Calculated properties

* amorphous InGaZnO4 (cooled at 3 K/ps), 24 Zn atoms, defect-free, quenched sample 1: r2SCAN (remark: not checked against measurements; a learned potential made the glass) standard deviation over atoms of the initial-state Zn 1s shift 0.24 eV, lowest initial-state Zn 1s binding-energy shift (relative to their mean) -0.59 eV, highest initial-state Zn 1s binding-energy shift (relative to their mean) 0.37 eV